- CaSnCl6 [P312]: PBEsol bulk modulus 25 GPa